Simulation summary

| Compound | Space group | Functional | Net magnetic moment [μB per atom] |
|---|---|---|---|
| Rh₃FeSb₈ | P2/m | r2SCAN meta-GGA | 0.0 |
| SnAg₂SeS₂ | Cmc2₁ | r2SCAN+rVV10 | 0.0 |
| CaTiMoAs₃O₁₂ | R3c | r2SCAN+U | 0.0 |
| CsAuSnTe3 | C2/m | r2SCAN+rVV10 | 0.0 |
| MgZn2P2 | P-3m1 | r2SCAN+rVV10 | 0.0 |
| Hf3PtN | Cmcm | r2SCAN meta-GGA | 0.0 |
| SiPN3 | Cc | HSE06 hybrid DFT | 0.0 |
| CaSnF6 | R-3 | r2SCAN meta-GGA | 0.0 |